DFT results

Crystal  Symmetry  Theory  Result
NASICON-type Zr2Na4Ge3O12  -  G0W0 with the Bethe-Salpeter equation (from r2SCAN)  lowest direct excitonic transition energy from G₀W₀ and the Bethe–Salpeter equation 5.89 eV
potassium dysprosium fluoride (K3DyF6)  #194  r2SCAN meta-GGA  formation energy from the elements -3.4 eV/atom